{"compound": "monoclinic ZrO2", "space_group": "P21/c, #14", "system": "defect pair of Ga substituting for Zr and Hf substituting for Zr, charge 0, spin 1/2, about C1 symmetry, nucleus: Zr with 7 O at 2.03 to 2.28 Å, 2.28 Å from the atom with the most spin", "method": "hybrid DFT (HSE06)", "remark": "a lower, rearranged state exists; the sign means little, as η is near 1", "e²qQ/h (⁹¹Zr) [MHz]": -27.8, "quadrupolar asymmetry parameter η_Q": 0.91}